DFT results

## Hf₂FeCaN₄ (#63)
DFT (r2SCAN) results
DOS at EF with SOC: 0.22 per eV per atom
cohesive energy including spin-orbit coupling: 6.15 eV per atom

## Ti6Zn5Sn (Cmmm)
DFT (r2SCAN) results
DOS at EF with SOC: 0.38 per eV per atom